Mg5Au3 (#193) by r²SCAN (remark: doubtful) -> electronic density of states near the Fermi level (within about 0.4 eV) 0.314 states/eV per atom
SrH4N2 (001) (#141), 8.2-Å-thick slab by optPBE-vdW -> electron affinity χ 2.1 eV
Ca3Zn5Ru2O12 (#155) by r²SCAN -> largest single-site spin moment (m_max) 1.486 μ_B
Ta2Nb2CN3 (P-3m1), O substituting for N (next to 6 Ta), 16.7% O by WC -> electronic density of states near the Fermi level (within about 0.4 eV) 0.395 states/eV per atom
ZnSiO3 (100) (#62), 9.8-Å-thick slab by HISS -> theoretical Eg 5.3 eV
Hf3Rh2NiInAl2 (#8) by r²SCAN -> lattice parameter a 7.348 angstrom, b-axis lattice constant 12.64 angstrom, unit-cell edge length c 3.271 angstrom
TiRu2Si (110) (#225), 6.3-Å-thick slab by optB88-vdW -> work function 4.7 eV
Ba2CdSb2 (100) (#36), 9.7-Å-thick slab by LDA (remark: doubtful: it includes the strain energy of another functional's geometry) -> surface energy 0.7 J/m^2
RhZn7 (#225), neutral Zn monovacancy (next to 2 Rh and 10 Zn), calculated in a cell of 32 atoms by r²SCAN -> average outward relaxation of the first-neighbor shell around the defect -0.038 angstrom, maximum displacement of a host atom from its unrelaxed position 0.094 angstrom
NbIr2Cu, (100) slab, approximately 8 Å in thickness, {110}-oriented in the parent tetragonal frame, palladium in place of the outermost copper by rev-vdW-DF2 (remark: doubtful) -> electronic density of states near the Fermi level (within about 0.2 eV) 0.760 states/eV per atom
Sc4Sb2AsTe (#10), Ga incorporated on the Sc sublattice (next to 2 As, 3 Sb and 1 Te), site fraction 1/16 by HSE06 -> electronic density of states near the Fermi level (within about 0.4 eV) 0.197 states/eV per atom
Mo3Ru5 (11-20) (#187), 5.5-Å-thick slab by PBEsol -> surface energy 3.2 J/m^2
H3CuZnO3Cl (#11) by Hartree-Fock -> largest single-site spin moment (m_max) 0.932 μ_B
Au8Ag3 (C2/m), (100) surface, 13.2 Å film by HISS -> work function 4.8 eV
Pd3Ag13 (#38), Pt incorporated on the Ag sublattice (site 4 of 7), site fraction 1/26 by SevenNet-0 (machine-learned potential) -> energy of substitution 0.1 eV
Na4InBr5 (I4/m), (100) surface, 14.4 Å film by SevenNet-l3i5 (machine-learned potential) -> surface energy 0.1 J/m^2
In3AsSb2 (C2/m), Te substituting for Sb (next to 5 In and 1 Sb), 1 in 8 by HSE06 -> electronic density of states near the Fermi level (within about 0.4 eV) 0.293 states/eV per atom
Ag3VF8 (#21), neutral Ag monovacancy (2-fold site), calculated in a cell of 36 atoms by HSE06 -> electronic density of states near the Fermi level (within about 0.4 eV) 0.126 states/eV per atom, spin polarisation in the vicinity of the Fermi level -99.31 %, total spin moment ms of the cell 1 μ_B, largest single-site spin moment (m_max) 0.605 μ_B
Ba3ScTi2O9 (P-3m1), neutral Ti vacancy, 30-atom cell, from the pure elements by HSE06 (remark: doubtful: it includes the strain energy of another functional's geometry) -> defect formation enthalpy ΔHf 14.4 eV
RbCaBrI2 (010) (#11), 9.2-Å-thick slab by PBEsol+D3(BJ) -> electron affinity χ 2.3 eV
Hf3Si2 (#127), Bi incorporated on the Si sublattice, site fraction 1/12 by LDA -> electronic density of states near the Fermi level (within about 0.4 eV) 0.654 states/eV per atom
BaPbCr2O8 (#82) by HSE06 -> E_form -1.8 eV per atom
YAuSi (#194) by rev-vdW-DF2 -> electronic density of states near the Fermi level (within about 0.4 eV) 0.444 states/eV per atom
Ga5BAs6 (#6) by r²SCAN -> E_form -0.3 eV per atom
ZrFe6P4 (#187), neutral P-on-Fe antisite (11-fold site), calculated in a cell of 33 atoms by HSE06 -> electronic density of states near the Fermi level (within about 0.4 eV) 0.195 states/eV per atom
CsRb2OsO4 (I-4m2) by r²SCAN+D3(BJ) -> largest single-site spin moment (m_max) 0.467 μ_B
RbCaH3 (#221), Ag incorporated on the Ca sublattice, site fraction 1/8 by r²SCAN -> lattice parameter a 4.459 angstrom, doped-site bond distance d_avg, averaged over the 6 nearest neighbours 2.027 angstrom, change in average atomic volume -3.682 %
CrFeIr2 (Pmm2), neutral C interstitial, 32-atom cell by PBEsol (remark: doubtful) -> total spin moment ms of the cell 0.083 μ_B, largest single-site spin moment (m_max) 1.098 μ_B
ordered In0.75Al0.25Sb (#121), Cd incorporated on the In sublattice (site 2 of 2), site fraction 1/12 by r²SCAN+D3(BJ)-ATM -> energy of substitution 0.7 eV
ZrTi2NbN4 (#99), Hf incorporated on the Ti sublattice (site 1 of 2), site fraction 1/8 by r²SCAN-L (remark: doubtful: it includes the strain energy of another functional's geometry) -> energy of substitution -0.1 eV
NbMo4Pt2Cu (#115), neutral Mo-on-Nb antisite, calculated in a cell of 32 atoms by r²SCAN+SOC -> electronic density of states near the Fermi level (within about 0.4 eV) 0.708 states/eV per atom
RbBr2Cl (#8) by PBEsol -> b-axis lattice constant 5.103 angstrom, density 2.894 g/cc, mean NN distance 2.666 angstrom, cell angle beta (conventional cell) 95.25 degrees, min. internuclear distance 2.461 angstrom